DFT results

With r2SCAN meta-GGA, we obtain for SrCa3TeS3 (Amm2) a volume of 26.6 Å³ per atom.
Calculations on Mg$_2$GeSe$_4$ (Fd-3m) (external pressure of 4.5 GPa) with DFT (PBEsol) yield a lowest optical phonon at the zone centre (negative if imaginary) of 40.97 cm⁻¹.
With HSE06 hybrid DFT, we obtain for CaCo2SiSb (I4mm) a lowest optical phonon at the zone centre (negative if imaginary) of 168.3 cm⁻¹.
Calculations on Hg$_3$Cd$_3$Se$_5$Te (P3m1) with DFT (PBEsol) yield a volume of 29.4 Å³ per atom.
Calculations on Al3BN2Sb2 (P3m1) with HSE06 hybrid DFT yield a density of states within about 0.2 eV of the Fermi level of 0.150 states/eV per atom.
With r2SCAN+rVV10, we obtain for Pb$_2$SrCs$_2$Se$_4$ (C2/m) a volume of 35.8 Å³ per atom.
With DFT-LDA, we obtain for cooperite (platinum(II) sulfide) (uniaxial ε_[100] = +2%, ε$_⊥$ = 0) an energy relative to the unstrained cell of 4.926 meV/atom and a uniaxial stress, positive in tension of 4.309 GPa.
With r2SCAN+SOC, we obtain for Zn3HgSn8 (Pm-3m) an energy of formation of 0.17 eV per atom.